Calculated properties

Hg5CdS6 (Pm) | revTPSS (remark: doubtful: it includes the strain energy of another functional's geometry) | E_f -0.2 eV per atom
TiSi (Cmmm), +1.5% uniaxial strain along [001] | GGA-PBE | unit-cell edge length a 3.624 Å | unit-cell edge length b 4.185 Å | unit-cell parameter c 3.858 Å | ρ 4.310 g/cm^3 | mean nearest-neighbor separation 2.647 Å | d_min(Si–first shell) 2.647 Å; vs measured: unstrained TiSi (Pnma): density 4.21 g/cm³ (X-ray)
ScAlO3 (P4/mbm) | GGA-PBE (remark: without LO-TO splitting) | top zone-centre optical mode 851 cm⁻¹
HgAgS (Cmcm) | GGA-PBEsol | calculated band gap E_g 0.0 eV
Co3PdSi4 (R3), +1% uniaxial strain along [0001] | GFN1-xTB (tight binding) | elastic strain energy 0.499 meV atom⁻¹ | uniaxial tensile stress (negative in compression) 1.217 GPa
InAgAsCl (I2_12_12_1), biaxially strained by +1% in the (001) plane | GGA-PBE | maximum first-shell bond length around silver 2.542 Å | strain along the (001) plane normal -1.035 %
Zn2SSe (P3m1) | GLLB-SC | calculated band gap E_g 2.7 eV
L10 NiCu (P4/mmm) | SevenNet-l3i5 (machine-learned potential) | lowest zone-center optical phonon frequency (negative if imaginary) 178.1 cm⁻¹
PHF2 (P2_12_12_1), pressure: 3 GPa | HSE06@PBE | calculated band gap E_g 3.6 eV
KCsCl2 (R-3m), pressure: 2 GPa | GW (G₀W₀@PBEsol) | calculated band gap E_g 7.9 eV
AgCsO (I4/mmm), I-4m2 symmetry prior to optimization | B3LYP (remark: doubtful: it includes the strain energy of another functional's geometry) | total-energy difference E − E_I4/mmm 0.07 meV atom⁻¹
Ge2InSbTe5 (P-3m1) | SevenNet-l3i5 (machine-learned potential) (remark: doubtful: it includes the strain energy of another functional's geometry) | E_f -0.1 eV per atom
AlGe2TaO6 (Fm-3m) | MACE-MPA-0 (machine-learned potential) | lowest zone-center optical phonon frequency (negative if imaginary) -234.4 cm⁻¹
Cr2PI (Pmn2_1) | GGA-PBE | magnetic moment per atom 0.0 μ_B/atom
PbSi2C2Sn (P3m1) | GGA-PBE | density of states within about 0.4 eV of the Fermi energy 0.239 states/eV per atom
K2CuAs (Cmcm), -2.25% biaxial strain in the (001) plane, other dimensions held | GGA-PBE | lowest zone-center optical phonon frequency (negative if imaginary) 64.63 cm⁻¹